First-principles data

trigonal HfV5C3N3 (P3m1, trigonal) by MACE-MPA-0 (machine-learned potential) → incompressibility 271 GPa
trigonal Hf2ZrSe4Te2 (P3m1, trigonal) by rVV10 → incompressibility 32 GPa
orthorhombic NbIrAgPt (Pmmm, orthorhombic) by DFT-PBEsol → incompressibility 248 GPa
hexagonal HfSiC2 (P6_3mc, hexagonal) by DFT-PBEsol → incompressibility 173 GPa